Within r2SCAN, the Pd$_{\mathrm{Ni}}$ defect in NiLaO$_2$ (P4/mmm) (1 in 8) is found to have a density of states within about 0.4 eV of the Fermi level of 0.097 states/eV per atom, a spin polarisation near the Fermi level of -21.34 %, a net spin moment of the cell of 0.251 μB and a largest spin moment on one atom of 0.971 μB.

Within PBEsol, Mo$_4$V (C2/m) is found to have a volume of 14.8 Å³ per atom.

Within PBEsol, AlBN$_2$ (P3m1) is found to have a static dielectric constant of 10.3.

Within PBEsol+DMFT, Mn$_2$YGe$_2$ (Fmmm) is found to have a theoretical band gap of 0.00 eV.

Within r2SCAN, a (11$\bar{2}$0) slab of Zn$_3$S$_2$Te (P3m1) (4.0 Å film) is found to have an electron affinity of 2.87 eV.

Neutral antisite vanadium on the Ta sublattice (site 2 of 2) in VTa$_2$TiC$_3$ (R3m) (28-atom cell, from the pure elements) was studied in r2SCAN, where its formation energy equals 0.44 eV.

V4MoIr5 (P4/mmm) was studied in r2SCAN, where its volume equals 13.9 Å³ per atom.

Within r2SCAN, the (110) surface of SrNi2In2 (C2/m) (11.4 Å film) is found to have a work function of 4.02 eV.

Within PBEsol, FeMnCeGe$_2$ (I$\bar{4}$m2) is found to have a density of 8.079 g/cm³, a mean distance to the nearest neighbour of 2.512 Å, a mean distance from Fe to its 4 nearest neighbours of 2.369 Å and a mean distance from Mn to its 4 nearest neighbours of 2.369 Å.

Within DSH, the Ca$_{\mathrm{La}}$ defect in lanthanum yttrium oxide (LaYO$_3$) (Imma) (1 in 6) is found to have a theoretical gap between filled and empty levels of 3.066 eV, a net spin moment of the cell of 1 μB and a largest spin moment on one atom of 0.742 μB.

Within MACE-MPA-0 (machine-learned potential), Pt$_{14}$CrNb (P$\bar{1}$) is found to have a formation energy of -0.25 eV per atom.

Sn$_2$Zn$_3$SiO$_9$ (C2) was studied in PBEsol+D3, where its electron effective mass equals 0.34 electron masses.